According to HSE03, a neutral Al-on-Y antisite defect (Al_Y) in hexagonal YScPt4Al2 intermetallic (P-6m2, #187) (32-atom cell) has a density of states within about 0.4 eV of the Fermi level of 0.396 states/eV per atom.